Computed values

When Ba2ZnSi2O7 (space group C2/c) is calculated with r2SCAN shifted to the HSE06 gap, the long-wavelength index of refraction is 1.70, the ε∞ is 2.90, the n at 589 nm is 1.72, the long-wavelength refractive-index anisotropy is 0.017, the birefringence at a wavelength of 589 nm is 0.017 and the Abbe number Vd is 61. When CsVP2O7 (space group P21/c) is calculated with r2SCAN+U shifted to the HSE06 gap, the long-wavelength index of refraction is 1.68, the ε∞ is 2.82, the n at 589 nm is 1.70, the long-wavelength refractive-index anisotropy is 0.048, the birefringence at a wavelength of 589 nm is 0.056 and the Abbe number Vd is 32. We ran r2SCAN shifted to the HSE06 gap on Ag2Zn3F8 (space group C2/m) and found that its long-wavelength index of refraction is 1.56, its ε∞ is 2.45, its n at 589 nm is 1.58, its long-wavelength refractive-index anisotropy is 0.028, its birefringence at a wavelength of 589 nm is 0.030 and its Abbe number Vd is 50. We ran r2SCAN+rVV10 shifted to the HSE06 gap on TlCaSCl (space group R3m) and found that its long-wavelength index of refraction is 2.19, its ε∞ is 4.78, its n at 589 nm is 2.30, its long-wavelength refractive-index anisotropy is 0.001, its birefringence at a wavelength of 589 nm is 0.011 and its Abbe number Vd is 15. When ZrNiPb (space group F-43m) is calculated with r2SCAN shifted to the HSE06 gap + spin-orbit coupling, the long-wavelength index of refraction is 4.60, the ε∞ is 21.2, the n at 589 nm is 4.67, the threshold energy for direct absorption of 1 per micrometer is 0.92 eV, the theoretical offset of the absorption onset above the band gap is 0.52 eV and the threshold energy for direct absorption of 10 per micrometer is 1.32 eV. When AgMgVO4 (space group I-4) is calculated with r2SCAN shifted to the HSE06 gap, the long-wavelength index of refraction is 1.88, the ε∞ is 3.54, the n at 589 nm is 1.94, the long-wavelength refractive-index anisotropy is 0.030, the birefringence at a wavelength of 589 nm is 0.038 and the Abbe number Vd is 22. We ran r2SCAN shifted to the HSE06 gap on CsRbCdGe (space group Amm2) and found that its long-wavelength index of refraction is 3.15, its ε∞ is 9.95, its n at 589 nm is 3.52, its long-wavelength refractive-index anisotropy is 0.544, its birefringence at a wavelength of 589 nm is 1.261 and its threshold energy for direct absorption of 1 per micrometer is 0.95 eV. When LaAsSe3 (space group Pnma) is calculated with r2SCAN shifted to the HSE06 gap, the long-wavelength index of refraction is 4.02, the ε∞ is 16.2, the n at 589 nm is 5.41, the long-wavelength refractive-index anisotropy is 0.493, the birefringence at a wavelength of 589 nm is 0.650 and the threshold energy for direct absorption of 1 per micrometer is 1.19 eV.